Calculated properties

At the r2SCAN on HSE06 geometries level, aluminum-site indium in corundum (Al2O3) (charge +1, spin 1/2, about C1 symmetry, nucleus: Al with 6 O at 1.82 to 1.96 Å, 1.95 Å from the atom with the most spin) (remark: the sign means little, as η is near 1) shows a quadrupole coupling eQVzz/h of ²⁷Al of 3.42 MHz.